Simulation summary

1. ordered MgSe0.25Te0.75 (11-20) surface (space group #156), thickness t = 6.8 Å: r2SCAN+rVV10 (remark: doubtful: it includes the strain energy of another functional's geometry) surface energy 0.46 J/m2
2. ordered PtNiGe0.5Si1.5 (space group #6), neutral point defect V_Si (next to 2 Ni, 4 Pt and 2 Si), 32 atoms per supercell, pure elements as reference: DFT-PBE (remark: doubtful: it includes the strain energy of another functional's geometry) defect formation energy 1.51 eV
3. NbHfC2 (10-10) surface (space group #166), thickness t = 3.7 Å: DFT-r2SCAN work function 3.15 eV
4. NiK2As2 (100) surface (space group #63), thickness t = 12.8 Å: DFT (LDA) mean distance to the nearest neighbour 2.645 Å, distance between the film's outermost nuclei 11.66 Å, shortest distance between two atoms 2.290 Å